Simulation summary

r2SCAN gives BaIr2Si2 [P21/c, monoclinic] a barium 5p occupation number per atom of 6.0, an occupied Ba 5p band center relative to the Fermi level of -13.42 eV, an iridium 5d occupation number per atom of 8.2, an occupied Ir 5d band center relative to the Fermi level of -3.26 eV, a silicon 3p occupation number per atom of 2.9 and an occupied Si 3p band center relative to the Fermi level of -3.86 eV.
r2SCAN+rVV10 predicts that FrTiTe2 [C2/c, monoclinic] has a titanium 3d occupation number per atom of 2.8, an occupied Ti 3d band centre relative to the VBM of -1.51 eV, a tellurium 5s occupation number per atom of 1.8, an occupied Te 5s band centre relative to the VBM of -10.70 eV, a tellurium 5p occupation number per atom of 4.7 and an occupied Te 5p band centre relative to the VBM of -2.14 eV.
r2SCAN+rVV10 predicts that Ge2SiF8 [C2/m, monoclinic] has a germanium 4s occupation number per atom of 1.8, an occupied Ge 4s band centre relative to the VBM of -3.51 eV, a germanium 4p occupation number per atom of 0.9, an occupied Ge 4p band centre relative to the VBM of -3.72 eV, a silicon 3p occupation number per atom of 0.7 and an occupied Si 3p band centre relative to the VBM of -5.93 eV.
r2SCAN predicts that Y2Zn3Ga2 [C2/m, monoclinic] has a gallium 4p occupation number per atom of 2.9 and an occupied Ga 4p band center relative to the Fermi level of -2.52 eV.
r2SCAN+rVV10 predicts that C30H24CoN4O14 [P-1, triclinic] has a carbon 2p occupation number per atom of 2.5, an occupied C 2p band centre relative to the VBM of -6.38 eV, an oxygen 2p occupation number per atom of 4.6 and an occupied O 2p band centre relative to the VBM of -4.83 eV.
r2SCAN predicts that Ca3CrN3 [Cmcm] has a chromium 3d occupation number per atom of 4.6, an occupied Cr 3d band centre relative to the VBM of -2.83 eV, a nitrogen 2p occupation number per atom of 4.5 and an occupied N 2p band centre relative to the VBM of -3.35 eV.
r2SCAN predicts that Y3MgZn2 [P4/mmm, tetragonal] has an yttrium 4d occupation number per atom of 2.5, an occupied Y 4d band center relative to the Fermi level of -1.50 eV, a zinc 3d occupation number per atom of 9.9 and an occupied Zn 3d band center relative to the Fermi level of -7.18 eV.
r2SCAN+U predicts that K2MnSi4O10 [P-1] has an oxygen 2p occupation number per atom of 5.2 and an occupied O 2p band centre relative to the VBM of -4.49 eV.
r2SCAN+rVV10 predicts that (N2H6)2(N2H5)2(P6O18) [P-1, triclinic] has a hydrogen 1s occupation number per atom of 0.4 and an occupied H 1s band centre relative to the VBM of -6.94 eV.
r2SCAN predicts that La3MnSi2 [Pnma] has a lanthanum 5d occupation number per atom of 2.2, an occupied La 5d band center relative to the Fermi level of -1.75 eV, a lanthanum 4f occupation number per atom of 0.1, an occupied La 4f band center relative to the Fermi level of -1.36 eV, a manganese 3d occupation number per atom of 5.5 and an occupied Mn 3d band center relative to the Fermi level of -3.13 eV.
r2SCAN predicts that CrFe4Pd [F-43m, cubic] has a chromium 3d occupation number per atom of 4.9, an occupied Cr 3d band center relative to the Fermi level of -2.40 eV, an iron 3d occupation number per atom of 6.7, an occupied Fe 3d band center relative to the Fermi level of -2.70 eV, a palladium 4d occupation number per atom of 9.3 and an occupied Pd 4d band center relative to the Fermi level of -3.40 eV.
r2SCAN predicts that U2Re3Si5 [P4/mnc, tetragonal] has a uranium 6d occupation number per atom of 3.0, an occupied U 6d band center relative to the Fermi level of -3.51 eV, a uranium 5f occupation number per atom of 2.9, an occupied U 5f band center relative to the Fermi level of -0.79 eV, a rhenium 5d occupation number per atom of 6.1 and an occupied Re 5d band center relative to the Fermi level of -2.98 eV.
r2SCAN+U gives Rb3NaMn2O8 [P-3m1, trigonal] a rubidium 4p occupation number per atom of 6.0, an occupied Rb 4p band centre relative to the VBM of -9.85 eV, a manganese 3d occupation number per atom of 4.8, an occupied Mn 3d band centre relative to the VBM of -5.20 eV, an oxygen 2p occupation number per atom of 4.8 and an occupied O 2p band centre relative to the VBM of -3.30 eV.
r2SCAN predicts that Ra3Gd2MoO9 [P-3m1, trigonal] has a gadolinium 5d occupation number per atom of 1.4, an occupied Gd 5d band centre relative to the VBM of -2.42 eV, a gadolinium 4f occupation number per atom of 7.1, an occupied Gd 4f band centre relative to the VBM of -1.93 eV, a molybdenum 4d occupation number per atom of 3.4 and an occupied Mo 4d band centre relative to the VBM of -4.48 eV.
r2SCAN predicts that HfTi2Pd9 [P4/mmm] has a hafnium 5d occupation number per atom of 2.7, an occupied Hf 5d band center relative to the Fermi level of -4.01 eV, a titanium 3d occupation number per atom of 2.7, an occupied Ti 3d band center relative to the Fermi level of -3.14 eV, a palladium 4d occupation number per atom of 9.3 and an occupied Pd 4d band center relative to the Fermi level of -3.92 eV.
r2SCAN predicts that CoMn2Te4 [C2/m, monoclinic] has a cobalt 3d occupation number per atom of 7.9, an occupied Co 3d band center relative to the Fermi level of -1.91 eV, a manganese 3d occupation number per atom of 5.5, an occupied Mn 3d band center relative to the Fermi level of -3.61 eV, a tellurium 5s occupation number per atom of 1.9 and an occupied Te 5s band center relative to the Fermi level of -11.67 eV.
r2SCAN gives hilgardite-type Pb2B5O9Br a lead 6s occupation number per atom of 1.9, an occupied Pb 6s band centre relative to the VBM of -5.28 eV, a lead 6p occupation number per atom of 0.9, an occupied Pb 6p band centre relative to the VBM of -2.77 eV, a boron 2p occupation number per atom of 1.1 and an occupied B 2p band centre relative to the VBM of -5.56 eV.
r2SCAN+rVV10 predicts that FrHgI3 [C2/m, monoclinic] has a mercury 5d occupation number per atom of 10, an occupied Hg 5d band centre relative to the VBM of -6.17 eV, an iodine 5p occupation number per atom of 5.5 and an occupied I 5p band centre relative to the VBM of -1.29 eV.
r2SCAN+rVV10 gives NH4F·NH3 [Pca21, orthorhombic] a nitrogen 2p occupation number per atom of 4.3, an occupied N 2p band centre relative to the VBM of -4.63 eV, a hydrogen 1s occupation number per atom of 0.5, an occupied H 1s band centre relative to the VBM of -5.80 eV, a fluorine 2p occupation number per atom of 5.7 and an occupied F 2p band centre relative to the VBM of -1.64 eV.
r2SCAN gives LaPN2 [C2/c, monoclinic] a lanthanum 5d occupation number per atom of 1.3, an occupied La 5d band centre relative to the VBM of -3.19 eV, a lanthanum 4f occupation number per atom of 0.2, an occupied La 4f band centre relative to the VBM of -2.14 eV, a phosphorus 3p occupation number per atom of 2.1 and an occupied P 3p band centre relative to the VBM of -4.04 eV.
r2SCAN+U predicts that Li2CdPuCl8 [P2/m, monoclinic] has a cadmium 4d occupation number per atom of 10, an occupied Cd 4d band centre relative to the VBM of -6.61 eV, a plutonium 6d occupation number per atom of 2.2, a plutonium 5f occupation number per atom of 4.8, an occupied Pu 5f band centre relative to the VBM of -1.83 eV and a chlorine 3p occupation number per atom of 5.5.
r2SCAN gives Ba2In5Ge3 [P-4m2, tetragonal] a germanium 4s occupation number per atom of 1.5, an occupied Ge 4s band center relative to the Fermi level of -8.45 eV, a germanium 4p occupation number per atom of 2.9 and an occupied Ge 4p band center relative to the Fermi level of -3.20 eV.
r2SCAN+rVV10 predicts that CsAg3Br6 [P1, triclinic] has a cesium 5p occupation number per atom of 6.0, an occupied Cs 5p band center relative to the Fermi level of -7.11 eV, a silver 4d occupation number per atom of 9.7, an occupied Ag 4d band center relative to the Fermi level of -3.16 eV, a bromine 4p occupation number per atom of 5.5 and an occupied Br 4p band center relative to the Fermi level of -2.22 eV.
r2SCAN predicts that Hf2Mn2Al [P4/mbm] has a hafnium 5d occupation number per atom of 3.2, an occupied Hf 5d band center relative to the Fermi level of -2.17 eV, a manganese 3d occupation number per atom of 5.7, an occupied Mn 3d band center relative to the Fermi level of -2.55 eV, an aluminum 3p occupation number per atom of 2.5 and an occupied Al 3p band center relative to the Fermi level of -2.76 eV.